Computed values

| compound | symmetry | case | method | remark | result |
|---|---|---|---|---|---|
| Ge₄SeS₃ | P1̄ | barium replacing germanium, ordered-alloy cell, site 2i, S coordination number 3, mean interatomic distance to these S atoms 2.44 Å | r2SCAN+rVV10 with HSE06 band edges | - | only stable charge 0.00 e |
| the reaction cyclo[CH(SiI)CHCHCHCH]* → (Cp)* + SiI* on Si-terminated Mo5Si3(110) | - | - | RPBE//rev-vdW-DF2 | not checked against measurements; a bond is so stretched that an adsorbate may be little more than its pieces | reaction energy (each species adsorbed separately) -0.04 eV |
| Zn₂SiO₄ with an amorphous structure | - | reaction Zn-O + H2 → Zn-H + H-O of one molecule with one Zn-O bond, at one 3.36 Å bond picked for a low transition state, with the attacked Zn bonded to 3 O, and the leaving O to 1 Si and 2 Zn at angles of 65°, 113° and 139° to the bond, with the molecule beside it, before it reacts | r2SCAN+rVV10 | a learned potential made the glass; other bonds change too | distance from the attacked Zn to the leaving O 3.29 Å; distance from the attacked Zn to the molecule's attacking H 2.18 Å; distance from the molecule's attacking H to the transferred H 0.76 Å; distance from the leaving O to the transferred H 2.21 Å |
| H-terminated Ge(100)-(2×1) (one H per dimer atom) | - | etch step (*Ge)2(*GeH)Ge• + CCl4(g) → (*Ge)2(*GeH)GeCl + CCl3(g) (the dangling bond taking Cl from CCl4), periodic slab with a lateral area of 1.28 nm² | r2SCAN+rVV10 | this method missed its lab check on barriers; semilocal DFT tends to lower or remove radicals' barriers | activation barrier (from the adsorbed state) 0.01 eV; transition-state energy (relative to the separated reactants) -0.31 eV; reverse barrier (from the adsorbed products) 0.90 eV; overall barrier (largest rise from any state to a later one, desorption included) 0.23 eV |
| hydroxylated (111) surface of bixbyite Y₂O₃ with a bridging OH density of 3.1 nm⁻² | - | band of the bend of OH bonded to three Y (the higher in wavenumber of 2 such; 2 modes per cell) at the reacting site before the step O-H* + MoO2Cl2 → O-MoO2Cl* + HCl, lateral cell size 1.9 nm² | GGA-PBEsol | not checked against measurements | infrared intensity (per cell, field normal to the surface) 4.5 km/mol |
| isolated Ta adatom on Mo(100) | - | - | transition-state theory on PBEsol | the same calculation in r2SCAN+rVV10 missed its lab check on barriers; the search for paths was incomplete; the prefactor is assumed, and may be tenfold off | rate per path of exchange with a surface atom (25 °C) 3.3e-14 s⁻¹; rate per path of exchange with a surface atom (100 °C) 5.4e-09 s⁻¹; rate per path of exchange with a surface atom (250 °C) 0.0047 s⁻¹; rate per path of exchange with a surface atom (400 °C) 9.1 s⁻¹ |
| encounter complex of CoCl₂ and N₂H₄ en route to the oxidative-addition product Co(NH₂)₂Cl₂ in the gas phase | - | 2S + 1 = 4 | PBE0-D3(BJ)//ωB97X-D3(BJ) | not checked against measurements | enthalpy at 298 K relative to the separated reactants -125.0 kJ/mol |
| reaction Al(N(CH3)2)3* → Al(N(CH3)2)2* + N(CH3)2* on Al/Ni-terminated NiAl(110) precovered with 4.3 N(CH3)2 per nm² | - | simulation cell of 1.64 nm² in the surface plane | rev-vdW-DF2 | this method missed its lab check on clean surfaces' barriers; the barrier may be far too high, as the path may not begin at the reactant's lowest pose; the saddle has no imaginary mode on a rigid slab; the layer rearranges into a higher form than its reference, and a lower one may exist; the search may have missed a lower arrangement of the layer | activation barrier from the adsorbed reactant 2.39 eV; energy of the transition state relative to the gas-phase reactant 1.75 eV |
| Ir | Fm3̄m | brittle cleavage along a (111) sheet of Ru solutes occupying Ir lattice sites, 3.91 Ru atoms/nm² (1 per 4 primitive surface cells), charge-neutral supercell, cleaved between atomic layers 2.22 Å apart | PBEsol on rescaled r2SCAN geometries | not checked against measurements; may be of another magnetic state | relaxed work of separation (both faces together) 5.49 J/m² |
| amorphous oxide with a metal composition of In:Ga:Zn = 3:2:1 | - | In atom (bonded to 6 O; 2.85 Å from the defect) at interstitial H (charge +1; as a hydroxyl; nearest metals Ga at 2.4 Å, In at 2.5 Å, In at 2.8 Å, In at 2.9 Å and In at 3.0 Å) | LAK on r2SCAN geometries | such values missed their lab check, which had only other elements; a learned potential made the glass | quadrupole coupling C_Q of ¹¹⁵In 191 MHz |
| hydroxylated α-cristobalite SiO₂(101) (single silanols, 4.9 OH/nm²) | - | loss peak (mostly the O-H stretch of hydrogen-bonded OH bonded to Si; the higher in wavenumber of 2 such) in the infrared difference spectrum (after less before, reacting groups only, field normal to the surface, 20 cm-1 line width) of the step O-Ru(C5H5)(CO)2* + H2O → O-Ru(OH)(CO)2* + CpH (earlier: RuCpEt(CO)2 binds at O-H and loses Et as C2H6), lateral cell size 1.6 nm² | r2SCAN+rVV10 | not checked against measurements; the product may have lower forms | infrared intensity lost (per cell, as that of one line of the same height) 5.6 km/mol |
| monoclinic ZrO₂ | - | complex of an oxygen-site vacancy and silicon replacing zirconium, q = +1, S = 1/2, 3-fold coordinated O site with a mean Zr–O distance of 2.09 Å, approximate C1 symmetry | PBEsol on HSE06 geometries | this charge is never the stable one | net spin on all the O atoms 0.31 electrons; net spin on all the Si atoms 0.01 electrons; net spin on all the Zr atoms 0.68 electrons |
| AlSb | F-43m | recoiling Al atom, bonded to 4 Sb, 144-atom cell at 0 K, kicked along [1 1 0.17], 28° from pointing at a bonded neighbour, on a line that passes 0.5 Å from the Al atom 4.3 Å ahead, one trajectory after a recoil of 15.7 eV | HSE06 on r2SCAN geometries | not checked against measurements | potential energy over the perfect crystal's (at the trajectory's highest frame) 13.68 eV |
| amorphous ternary oxide containing indium and gallium in a mole ratio of 1 to 5 | - | Ga atom (bonded to 5 O at 1.85 to 2.12 Å), pristine, quenched model 3 | HSE06 on r2SCAN geometries | such values missed their lab check; a learned potential made the glass; the sign means little, as η is near 1 | quadrupole coupling C_Q of ⁷¹Ga 16.9 MHz |
| initial complex formed between MoF₅ and H₂O₂ in the gas phase before protolytic cleavage to Mo(OOH)F₄ and HF | - | doublet state | ωB97M-V//ωB97X-D3(BJ) | not checked against measurements | enthalpy at 298 K relative to the separated reactants -80.6 kJ/mol |
| c-Si | - | complex of substitutional bismuth and substitutional gold, ground-state configuration in each charge state | HSE | the spin is unsure | relaxation volume (charge +1, Fermi level at the valence band top) 18.6 Å³; relaxation volume (charge +1, Fermi level at the conduction band bottom) 15.7 Å³; slope of the formation energy with tensile biaxial strain in the (001) plane (charge +1, Fermi level at the valence band top, minimum over orientations) -195 meV/%; slope of the formation energy with tensile biaxial strain in the (001) plane (charge +1, Fermi level at the valence band top, maximum over orientations) -38 meV/%; slope of the formation energy with tensile strain under uniaxial stress along [110] (charge +1, Fermi level at the valence band top, minimum over orientations) -103 meV/%; slope of the formation energy with tensile strain under uniaxial stress along [110] (charge +1, Fermi level at the valence band top, maximum over orientations) 28 meV/% |